Simulation summary

optB88-vdW//r2SCAN+rVV10 predicts that bis(1-dimethylamino-2-propoxo)nickel adsorbed on clean Ru(0001) (supercell area of 1.57 nm²) (remark: not checked against measurements; the adsorbed molecule has a nearly broken bond) has an adsorption energy for molecular (undissociated) adsorption, negative if favorable of -2.86 eV.

rev-vdW-DF2//r2SCAN+rVV10 predicts that tetrakis(ethylmethylamido)hafnium adsorbed on TiN(111) covered by a complete O layer continuing the N sublattice, with H on one third of the O atoms (supercell area of 1.62 nm²) (remark: not checked against measurements) has an adsorption energy for molecular (undissociated) adsorption, negative if favorable of -1.06 eV.

optB88-vdW//r2SCAN+rVV10 gives MoCl5 adsorbed on a full inhibitor layer of octylphosphonic acid (bound by OctPO3H2 + OH* → PC8H18O3* + H2O; 4.1 per nm²), less one molecule per cell, on amorphous SiO2 with 4.1 OH per nm² (1.45 nm² cell) (remark: not checked against measurements; one patch of a glass that a learned potential made; the reference layer relaxed to a lower form; the slab has a lower form) an adsorption energy for molecular (undissociated) adsorption, negative if favorable of -0.92 eV.

optB88-vdW//r2SCAN+rVV10 gives H2O adsorbed on a full inhibitor layer of ethanethiol (bound by EtSH → C2H5S* + ½ H2; 6.1 per nm²) on clean W(110) (supercell area of 1.48 nm²) (remark: r2SCAN+rVV10 missed its lab check on layers' densities and losses) an adsorption energy for molecular (undissociated) adsorption, negative if favorable of -0.13 eV.

HSE06-D3(BJ)//r2SCAN+rVV10 predicts that HfCl4 adsorbed on a full inhibitor layer of butyltrihydroxysilane (bound by Si(nBu)(OH)3 + OH* → SiC4H11O3* + H2O; 4.2 per nm²) on a-HfO₂ with a surface OH coverage of 6.7 per nm² (supercell area of 1.19 nm²) (remark: not checked against measurements; includes a rearrangement of the surface; one patch of a glass that a learned potential made; the reference layer relaxed to a lower form) has an adsorption energy for molecular (undissociated) adsorption, negative if favorable of -0.64 eV.

ωB97M-V//r2SCAN+rVV10 gives bis(N,N'-diisopropylacetamidinato)manganese adsorbed on amorphous Si₃N₄ with surface densities of 4.3 NH₂ and 4.3 NH per nm² (supercell area of 2.33 nm²) (remark: not checked against measurements; one patch of a glass that a learned potential made; the adsorbed molecule has a nearly broken bond; the slab has a lower form) an adsorption energy for molecular (undissociated) adsorption, negative if favorable of -1.61 eV.

r2SCAN+rVV10 predicts that AlCl3 adsorbed on a full inhibitor layer of butanethiol (bound by BuSH → C4H9S* + ½ H2; 5.9 per nm²) on bare Mo(110) (1.54 nm² cell) (remark: not checked against measurements) has an adsorption energy for molecular (undissociated) adsorption, negative if favorable of -0.52 eV.